[r²SCAN] Ga vacancy near the interface of Al2O3 on GaN(0001), GaN (000-1) N-face against Al2O3, interface 2, 1.6 Å into GaN, site bonded to 4 N (remark: one site in one model; shallow levels aren't counted; the defect moves or rebonds away from this site): stable charge with the Fermi level at the VBM of GaN = 3 e, stable charge with the Fermi level at the CBM of GaN = -3 e
[r2SCAN on r2SCAN+rVV10 geometries] clean W(110), O atom (bonded to Ru, and to 3 W of the surface; one of 3 alike) of intact adsorbed RuO4, surface concentration Γ = 0.88 nm⁻² (remark: partly dissociated, with a bond stretched by over 18%; at best metastable, as a reacted form is lower): Bader charge of O (ground state) = -1.15 e, Bader charge of O (with the core hole, counting its charge) = -0.79 e, adsorbate's gain of Bader electrons with the core hole (which overstates the charge transfer) = 0.71
[r2SCAN + T-matrix and Boltzmann transport] wurtzite BeO, Cr substituting for Be (Cr_Be), defect conc. 1E20/cm3, q = -1, 5 unpaired e⁻, directional avg., excl. free-carrier scattering (remark: this method missed its lab check on dopants that give free carriers; the defect's scattering is probably a little low; leaves out scattering by the defect's spin or reorientation): reduction of the lattice thermal conductivity at 300 K = 59 %, added thermal resistivity at 300 K = 4.0 m K/kW
[HISS] F interstitial in amorphous In-Ga-Zn-O (In:Ga:Zn = 4:2:3), fluoride site at q = -1, F–Zn bond lengths 2.08, 2.19 and 2.29 Å, EF at the CBM, referenced to ½F2 (remark: a learned potential made the glass; not checked against measurements; one site in one model): formation energy (charge -1) = -3.59 eV
[r2SCAN+rVV10] freestanding ZrO2 membrane with (111) faces and 5 cation layers, derived from the polar oIII polymorph (Pca2_1), polar axis [001], HF-covered surfaces (4 HF/46 Å² each) (remark: the same calculation in HSE06 missed its lab check; some molecules are loosely bound and turn easily; sensitive to the arrangement of H; the k-mesh can miss a band edge): ionisation energy (from the bulk band edge, polarization's positive face) = 6.58 eV, ionisation energy (from the bulk band edge, polarization's negative face) = 8.85 eV
[ωB97X-D3(BJ)] gaseous SiMe3(CF3)⁺, doublet, cation of: trimethyl(trifluoromethyl)silane: zero-point energy = 3.391 eV
[PBE0-D3(BJ)] gas-phase reaction Ir(thd)(cod) → Ir(thd) + cod, cod: 1,5-cyclooctadiene, thd: 2,2,6,6-tetramethyl-3,5-heptanedionato (remark: not checked against measurements): bond dissociation enthalpy at 298 K = 493.9 kJ/mol, reaction entropy at 298 K and 1 bar = 217 J/(mol K)
[LC-ωPBE-D3(BJ)/SMD//B3LYP-D4] reaction in water of the OH⁻ anion with the silicon nitride model compound Si(NH2)2F-NHSiH3 to break the Si–N bond, 1 further explicit water, etchant at 1 mol/L, associative path (remark: this method missed its lab check; with so few waters the separated reactants lie too high, so the etchant seems too reactive; ωB97M-V's Si-N barriers are far below those from measured etch rates): Gibbs energy barrier at 25 °C (largest rise from the reactants or any minimum reached first) = 45.1 kJ/mol, log10 of the Eyring rate per bond in s⁻¹ (25 °C, 1 mol/L of etchant) = 4.9